Calculated properties

Compound; System; Theory; Remark; σ_abs at the only O K-edge peak [Mb]
amorphous InGaZnO4 cooled from the melt at 270 K/ps; O atom (neighbours Ga at 1.87 Å (which has 4 O), Ga at 1.88 Å (4 O), In at 2.13 Å (4 O)), defect-free, quenched sample 1, 1 eV broadening, energy scale calibrated to ZnO's measured peak; LAK with a full core hole on r²SCAN geometries; "not checked against measurements; a learned potential made the glass"; 1.19